Computed values

Formula; Symmetry; System; Method; Remark; Result
Ag2TeSe4; Pbam, #55; -; r2SCAN; -; "a 6.037 angstrom; unit-cell edge length b 14.62 angstrom; lattice constant c 3.978 angstrom"
La2Zr2O5Te2; I4/mmm, #139; neutral missing oxygen atom (VO) (2-fold site), 33-atom supercell, referenced to the pure elements; PBEsol; -; formation energy E_f 6.56 eV
MnFe3Ni; R3m; (11-20) surface, 4.8 Å film; r2SCAN; -; computed energy gap 0.00 eV
MgZr6Sn; P-6m2, #187; neutral missing zirconium atom (VZr) (site 1 of 2), 24-atom supercell, referenced to the pure elements; MACE-MPA-0 (machine-learned potential); -; formation energy E_f 1.81 eV
FrPbBi; Imm2, #44; (010) facet, slab thickness = 10.8 Å; optPBE-vdW; -; ionization energy 3.48 eV
Ti6GaSi; P-6m2, #187; neutral missing titanium atom (VTi) (site 2 of 2), 24-atom supercell, referenced to the pure elements; r2SCAN-L; doubtful: it includes the strain energy of another functional's geometry; formation energy E_f 1.63 eV
In2Ga2P3As; P3m1; (11-20) surface, 8.0 Å film; HSE06; -; computed energy gap 2.23 eV
Ga5PAs3Sb; Imm2; (010) surface, 8.1 Å film; LDA; -; computed energy gap 0.69 eV
Cs2TaCl4I2; I4/mmm, #139; -; MACE-MPA-0 (machine-learned potential); -; mean atomic volume 37.9 A^3/atom
Pd2ZrSi2; I4/mmm; -; r2SCAN; -; "a 3.934 angstrom; lattice constant c 10.21 angstrom; crystallographic density Dx 7.573 g/cm^3; mean NN distance 2.481 angstrom; mean nearest-neighbour (NN) distance of palladium for a coordination number of 4 2.422 angstrom"
CdHg4As2I4; P21, #4; neutral missing arsenic atom (VAs) (site 1 of 2), 44-atom host supercell; r2SCAN; -; "computed largest energy gap near the Fermi level 1.148 eV; computed energy separation between the highest filled and lowest empty states 0.000 eV"
ordered V3W0.5Mo0.5; P4/mmm, #123; -; HSE06; -; average DOS within approximately ±0.4 eV of the Fermi level 1.114 states/eV per atom
Ba2Si; Pnma; (010) surface, 10.5 Å film; PBEsol; -; ionization energy 2.21 eV
CeO; Fm-3m; (001) surface, 7.4 Å film; HSE03; doubtful: it includes the strain energy of another functional's geometry; specific surface energy 1.13 J/m2
Sr2CaMg3; -; (110)-oriented film, ~9 Å thick, indexed on the ordered crystal's axes, outermost Ca replaced by Na; HISS+SOC; -; average DOS within approximately ±0.2 eV of the Fermi level 0.735 states/eV per atom
Sc5HfN6; C2/m, #12; -; PBEsol; -; average DOS within approximately ±0.4 eV of the Fermi level 0.123 states/eV per atom